First-principles data

Within r2SCAN+U, orthorhombic Cu₂BiF₈ (I222, no. 23) is found to have a Cu-site μ_spin magnitude (incl. SOC) of 0.75 μB and a total ms (with SOC) of 1.04 μB per formula unit.
SrCuBiAs (P4/nmm) was studied in r2SCAN+rVV10, where its nearest-neighbour Cu–As distance equals 2.50 Å, its nearest-neighbour spacing d(Bi–Bi) equals 3.06 Å and its nearest-neighbour Sr–Cu distance equals 3.23 Å.
tetragonal Al₂ZnPt₉ (P4/mmm, no. 123) was studied in r²SCAN, where its avg. Bader charge (Pt) equals -0.57 e, its avg. Bader charge (Zn) equals 0.79 e and its avg. Bader charge (Al) equals 2.19 e.
orthorhombic SnCuYTeSe₂ (Cmcm, no. 63) was studied in r2SCAN+rVV10, where its atomic volume equals 25.4 A^3/atom.
tetragonal GaPdRuZr (I-4m2, no. 119) was studied in r²SCAN, where its main component Vzz of the EFG tensor at Ga equals 0.59 ×10²¹ V/m², its electric field gradient asymmetry η at the gallium nucleus equals 0.00, its magnitude of e²qQ/h at the Ga site equals 2.46 MHz and its highest NQR transition frequency for Ga equals 1.23 MHz.
tetragonal Os₂TmSi₂ (I4/mmm, no. 139) was studied in r²SCAN, where its modulus of rigidity (G) equals 88.6 GPa, its E equals 229 GPa, its Poisson coefficient equals 0.29, its ρ_calc equals 12.3 g/cm^3, its bulk modulus (K) equals 186 GPa and its universal elastic anisotropy (AU) equals 0.16.
Within r²SCAN, hexagonal ZnPdDy (P-62m, no. 189) is found to have a hyperbolic bandwidth of 0.00 eV and an average interband contribution to Im(ε) in the 800–2500 nm range of 46.
Within HSE, NiSnP (P21/c) is found to have a calculated energy gap of 0.00 eV.
monoclinic Ga₂Hg₂Br₇ (Cm, no. 8) was studied in r2SCAN+rVV10, where its atomic volume equals 31.9 A^3/atom.
Within r²SCAN, monoclinic Ca₂SiO₄ (C2S) (P2₁/m, no. 11) is found to have an electron effective mass along a direction 7° from [101] of 0.44 m_0 and a conduction-band effective mass normal to that direction of 0.51 m_0.
Within r2SCAN+U, NiPdUO6 (P42nm) is found to have a valence-band hole effective mass within the ab plane of 12 m_0 and an effective hole mass along the crystallographic c axis of 31 m_0.
Ba2NiZnN (P4/mmm) was studied in r²SCAN, where its density of states at the Fermi level equals 0.49 per eV per atom.